Computed values

Within r2SCAN, chromium at an interstitial site in B-Nb2O5 is found to have a distance from the Cr atom to its nearest neighbour, O (charge +6) of 1.65 Å, a distance from the Cr atom to its nearest neighbour, O (charge +5) of 1.65 Å, a distance from the Cr atom to its nearest neighbour, O (charge +4) of 1.76 Å, a distance from the Cr atom to its nearest neighbour, O (charge +3) of 1.91 Å, a distance from the Cr atom to its nearest neighbour, O (charge +2) of 1.94 Å and a distance from the Cr atom to its nearest neighbour, O (charge +1) of 1.92 Å.
Within HSE06, a chromium dopant on a lead site in Pb2ZrTiO6 (R3m, No. 160) (substitutional site 3a, coordination number 9 with O ligands, mean bond length at the site 2.77 Å) is found to have a distance from the Cr atom to its nearest neighbour, O (charge +3) of 1.52 Å, a displacement of the Cr atom from the lattice site (charge +3) of 1.04 Å, a distance from the Cr atom to its nearest neighbour, O (charge +1) of 1.85 Å, a displacement of the Cr atom from the lattice site (charge +1) of 0.87 Å, a distance from the Cr atom to its nearest neighbour, O (charge 0) of 1.99 Å and a displacement of the Cr atom from the lattice site (charge 0) of 1.30 Å.